Task: estimate the HSE06-D3(BJ) result for the band of the scissor of NH2 bonded to Hf (one mode per cell) at the reacting site after the step O-HfBr3* + NH3 → O-HfBr2(NH2)* + HBr (earlier: HfBr4 binds at O-H and loses Br as HBr) on α-cristobalite SiO2(101) with a single-silanol density of 4.9 nm⁻² (slab model with a cell area of 1.6 nm²) (remark: such values missed their lab check in r2SCAN+rVV10; the product may have lower forms).
Answer: harm. freq. 1539 cm^-1